{"compound": "CsRb3TeSSe4", "space_group": "Cm", "method": "PBE0", "remark": "doubtful: it includes the strain energy of another functional's geometry", "excess enthalpy over a mechanical mixture of Cm Rb4TeSSe4 and Cm Cs4TeSSe4 [meV per atom]": -1.307}